HSE06 run on bixbyite In2O3 (space group Ia-3), N on O's site, in its lowest form at each charge (remark: the supercell may bias an open shell's anisotropy; not checked against measurements) finished: formation energy relative to the unstrained crystal at -1.5% hydrostatic volume strain, defect charge 0 = 41 meV, formation energy relative to the unstrained crystal at +1.5% hydrostatic volume strain, defect charge 0 = -40 meV, E_f(ε) − E_f(0) for charge state q = 0, biaxial strain ε = -2% in the (001) plane, most favorable orientation = -8 meV, E_f(ε) − E_f(0) for charge state q = 0, biaxial strain ε = +2% in the (001) plane, most favorable orientation = -103 meV, ΔE_form (-1% strain, uniaxial stress ∥ [110], q = 0, most stable orientation) = -2 meV, ΔE_form (+1% strain, uniaxial stress ∥ [110], q = 0, most stable orientation) = -33 meV
HSE06 run on zinc-blende SiGe (space group F-43m), interstitial Zn, an ordered alloy, in its lowest form at each charge (remark: not checked against measurements) finished: formation energy relative to the unstrained crystal at -1.5% hydrostatic volume strain, defect charge 0 = 112 meV, formation energy relative to the unstrained crystal at +1.5% hydrostatic volume strain, defect charge 0 = -110 meV, change in defect formation energy at -2% biaxial strain in the (001) plane for charge state 0 = 166 meV, change in defect formation energy at +2% biaxial strain in the (001) plane for charge state 0 = -217 meV, change in defect formation energy at -1% strain under uniaxial stress along [110], charge state 0 = 41 meV, change in defect formation energy at +1% strain under uniaxial stress along [110], charge state 0 = -52 meV